ZnInGaO4 in R3m, rhombohedral, Ga-site Sb, ordered cell, defect charge +2, defect density 1e20 cm⁻³, scattering by free carriers not included by HSE06 (partly with r2SCAN force constants) + T-matrix and Boltzmann transport (remark: the same calculation in r2SCAN missed its lab check on dopants that give free carriers; the real, disordered material conducts heat much less well) => mean phonon-defect scattering rate from the mass change alone (0.5 THz) 0.0030 ns⁻¹, mean phonon-defect scattering rate from the mass change alone (1 THz) 0.049 ns⁻¹, mean phonon-defect scattering rate from the mass change alone (1.5 THz) 0.28 ns⁻¹, mean phonon-defect scattering rate from the mass change alone (2 THz) 0.97 ns⁻¹, mean phonon-defect scattering rate from the mass change alone (3 THz) 1.9 ns⁻¹, mean phonon-defect scattering rate from the mass change alone (4 THz) 24 ns⁻¹
α-cristobalite SiO2(101) with 4.9 Q3 silanols (single Si-OH) per nm², reaction O-BCl2* + H2O → O-BCl(OH)* + HCl (co-reactant's ligand exchange; following O-H* + BCl3 → O-BCl2* + HCl; the grafted B is bonded to one O of the surface), 1.63 nm² surface cell by RPBE//r2SCAN+rVV10 (remark: not checked against measurements) => adsorption energy before reaction (negative if bound) -0.40 eV, reaction energy (from the separated reactants to the separated products) -0.48 eV, reaction energy (from the separated reactants to the separated products, at the best site found) -0.53 eV, reaction energy (from the separated reactants to the adsorbed products, before desorption) -0.66 eV, desorption energy of the gaseous product 0.18 eV
a-HfO2 (6.7 OH/nm²), reaction O-H* + Ru(EtCp)2 → O-Ru(EtCp)* + EtCpH (Ru(EtCp)2 = bis(ethylcyclopentadienyl)ruthenium) at a full inhibitor layer of butylphosphonic acid (bound by BuPO3H2 + OH* → PC4H10O3* + H2O; 3.3 per nm²), less one molecule per cell,, 1.19 nm² supercell by optB88-vdW//r2SCAN+rVV10 (remark: not checked against measurements; an unconfirmed saddle; one patch of a glass that a learned potential made) => transition-state energy (relative to the separated reactants) 0.30 eV, activation barrier (from the adsorbed state) 1.84 eV, shift of the transition-state energy by the inhibitor (inhibited less uninhibited surface, each at its best site) -0.11 eV
PFO* → PO* + F* on Ru(0001) by harmonic transition-state theory on RPBE//rev-vdW-DF2 => log10 of the forward rate constant in s⁻¹ (200 °C) 5.2, log10 of the forward rate constant in s⁻¹ (300 °C) 6.7, log10 of the forward rate constant in s⁻¹ (400 °C) 7.7, log10 of the backward rate constant in s⁻¹ (300 °C, per site at unit coverages) 7.1
(2×1) phase of H-covered Si(001), band of the bend of GeH bonded to three Si (2 modes per cell) at the reacting site before the step BH3(g) + H* → BH2* + H2(g) (at a surface Ge atom next to Si), cell area 2.4 nm² by DFT-PBEsol => harmonic wavenumber (intensity-weighted mean) 541 cm-1
CHCHO* → C2H2* + O* on Mo(321) by optB88-vdW//rev-vdW-DF2 (remark: not checked against measurements) => reaction energy (each species adsorbed separately) -1.78 eV